Simulation summary

Formula; Symmetry; Functional; Calculated minimum vertical gap between the valence and conduction bands [eV]; Calculated Eg (with SOC) [eV]
Li₃SbSe₄; #31; HSE06 hybrid DFT; 2.57; 2.29